DFT results

With PBEsol, we obtain for a neutral Si vacancy (site 2 of 3) in Zr2Pt3PdSi4 (P-4m2) (40-atom cell, from the pure elements) a formation energy of 1.9 eV.